Calculated properties

[r2SCAN+SOC] Ti6Sr2O11N2 (Cm): spin-splitting energy ΔE (VB) = 3 meV, CB spin splitting = 0.00 meV
[r2SCAN+SOC] tin(IV) selenide (SnSe2) (Fd-3m): spin-splitting energy ΔE (VB) = 0.00 meV, VB spin-splitting coefficient α = 0.00 eV Å, conduction-band spin-orbit splitting Δ_SO = 0.023 eV, CB spin splitting = 0.00 meV, spin-splitting coefficient α_CB = 0.00 eV Å
[r2SCAN+SOC] Cd3CaRb4Cl12 (Im-3m): spin-splitting energy ΔE (VB) = 0.00 meV, VB spin-splitting coefficient α = 0.00 eV Å, CB spin splitting = 0.00 meV, spin-splitting coefficient α_CB = 0.00 eV Å
[r2SCAN+SOC] C2H8N2O3 (Pna21): spin-splitting energy ΔE (VB) = 0.00 meV, CB spin splitting = 0.00 meV
[r2SCAN+SOC] Y2Ba3O5F2 (I4/mmm): spin-splitting energy ΔE (VB) = 0.00 meV, VB spin-splitting coefficient α = 0.00 eV Å, CB spin splitting = 0.00 meV, spin-splitting coefficient α_CB = 0.00 eV Å
[r2SCAN+SOC] PdGeTeS2 (C2/m): spin-splitting energy ΔE (VB) = 0.00 meV, VB spin-splitting coefficient α = 0.00 eV Å, CB spin splitting = 0.00 meV, spin-splitting coefficient α_CB = 0.00 eV Å
[r2SCAN+SOC] InAlB2O6 (R-3): spin-splitting energy ΔE (VB) = 0.00 meV, VB spin-splitting coefficient α = 0.00 eV Å, CB spin splitting = 0.00 meV, spin-splitting coefficient α_CB = 0.00 eV Å
[r2SCAN+SOC] CaMoO6Se (P-1): spin-splitting energy ΔE (VB) = 0.00 meV, VB spin-splitting coefficient α = 0.00 eV Å, CB spin splitting = 0.00 meV, spin-splitting coefficient α_CB = 0.00 eV Å
[r2SCAN+SOC] InPO4·2H2O (P21/c): spin-splitting energy ΔE (VB) = 0.00 meV, VB spin-splitting coefficient α = 0.00 eV Å, CB spin splitting = 0.00 meV, spin-splitting coefficient α_CB = 0.00 eV Å
[r2SCAN+SOC] C4H6S4 (P21/c): spin-splitting energy ΔE (VB) = 0.00 meV, VB spin-splitting coefficient α = 0.00 eV Å, CB spin splitting = 0.00 meV, spin-splitting coefficient α_CB = 0.00 eV Å
[r2SCAN+SOC] ZnSrS2 (Pnma): spin-splitting energy ΔE (VB) = 0.00 meV, VB spin-splitting coefficient α = 0.00 eV Å, CB spin splitting = 0.00 meV, spin-splitting coefficient α_CB = 0.00 eV Å
[r2SCAN+SOC] C4H8N10O4 (P21/c): spin-splitting energy ΔE (VB) = 0.00 meV, VB spin-splitting coefficient α = 0.00 eV Å, CB spin splitting = 0.00 meV, spin-splitting coefficient α_CB = 0.00 eV Å
[r2SCAN+SOC] Ti12Bi13La3O48 (P1): spin-splitting energy ΔE (VB) = 0.00 meV, CB spin splitting = 1 meV, spin-splitting coefficient α_CB = 0.07 eV Å
[r2SCAN+SOC] Bi2PbO4 (C2/m): spin-splitting energy ΔE (VB) = 0.00 meV, VB spin-splitting coefficient α = 0.00 eV Å, CB spin splitting = 0.00 meV, spin-splitting coefficient α_CB = 0.00 eV Å
[r2SCAN+SOC] Cu3LaS3 (R-3): spin-splitting energy ΔE (VB) = 0.00 meV, VB spin-splitting coefficient α = 0.00 eV Å, CB spin splitting = 0.00 meV, spin-splitting coefficient α_CB = 0.00 eV Å
[r2SCAN+SOC] BiK5O5 (C2): spin-splitting energy ΔE (VB) = 2 meV, CB spin splitting = 0.00 meV, spin-splitting coefficient α_CB = 0.06 eV Å
[r2SCAN+SOC] InTl3Li2Br6 (C2/m): spin-splitting energy ΔE (VB) = 0.00 meV, VB spin-splitting coefficient α = 0.00 eV Å, CB spin splitting = 0.00 meV, spin-splitting coefficient α_CB = 0.00 eV Å
[r2SCAN+SOC] Pb2As3O6Cl (Pnma): spin-splitting energy ΔE (VB) = 0.00 meV, VB spin-splitting coefficient α = 0.00 eV Å, CB spin splitting = 0.00 meV, spin-splitting coefficient α_CB = 0.00 eV Å
[r2SCAN+SOC] In2TlLi3O6 (C2/m): spin-splitting energy ΔE (VB) = 0.00 meV, VB spin-splitting coefficient α = 0.00 eV Å, CB spin splitting = 0.00 meV, spin-splitting coefficient α_CB = 0.00 eV Å
[r2SCAN+SOC] PdTl2Cl6 (Fm-3m): spin-splitting energy ΔE (VB) = 0.00 meV, VB spin-splitting coefficient α = 0.00 eV Å, CB spin splitting = 0.00 meV, spin-splitting coefficient α_CB = 0.00 eV Å
[r2SCAN+SOC] RhInI6 (C2): spin-splitting energy ΔE (VB) = 23 meV, VB spin-splitting coefficient α = 0.17 eV Å, CB spin splitting = 35 meV, spin-splitting coefficient α_CB = 0.22 eV Å
[r2SCAN+SOC] C14H16N2O6Zn (P-1): spin-splitting energy ΔE (VB) = 0.00 meV, VB spin-splitting coefficient α = 0.00 eV Å, CB spin splitting = 0.00 meV, spin-splitting coefficient α_CB = 0.00 eV Å
[r2SCAN+SOC] aluminium tantalate (AlTaO4) (C2/m): spin-splitting energy ΔE (VB) = 0.00 meV, VB spin-splitting coefficient α = 0.00 eV Å, CB spin splitting = 0.00 meV, spin-splitting coefficient α_CB = 0.00 eV Å
[r2SCAN+SOC] Au2SrTe2 (I41/amd): spin-splitting energy ΔE (VB) = 0.00 meV, VB spin-splitting coefficient α = 0.00 eV Å, CB spin splitting = 0.00 meV, spin-splitting coefficient α_CB = 0.00 eV Å
[r2SCAN+SOC] C7H12N4O3S (P21): spin-splitting energy ΔE (VB) = 0.00 meV, CB spin splitting = 0.00 meV
[r2SCAN+SOC] Bi6ZnO7(PO4)2 (C2): spin-splitting energy ΔE (VB) = 5 meV, CB spin splitting = 5 meV
[r2SCAN+SOC] C8H13Cl2N5O4Zn (P-1): spin-splitting energy ΔE (VB) = 0.00 meV, VB spin-splitting coefficient α = 0.00 eV Å, CB spin splitting = 0.00 meV, spin-splitting coefficient α_CB = 0.00 eV Å
[r2SCAN+SOC] trifluoromethyl iodide (CIF3) (Cmce): spin-splitting energy ΔE (VB) = 0.00 meV, VB spin-splitting coefficient α = 0.00 eV Å, CB spin splitting = 0.00 meV, spin-splitting coefficient α_CB = 0.00 eV Å
[r2SCAN+SOC] GeTeSe (P1): spin-splitting energy ΔE (VB) = 190 meV, CB spin splitting = 88 meV
[r2SCAN+SOC] Na6W6O25Se2 (C2): spin-splitting energy ΔE (VB) = 3 meV, CB spin splitting = 6 meV
[r2SCAN+SOC] MoRb4F10 (Cm): spin-splitting energy ΔE (VB) = 0.00 meV, CB spin splitting = 0.00 meV
[r2SCAN+SOC] C12H16N2OS (P-1): spin-splitting energy ΔE (VB) = 0.00 meV, VB spin-splitting coefficient α = 0.00 eV Å, CB spin splitting = 0.00 meV, spin-splitting coefficient α_CB = 0.00 eV Å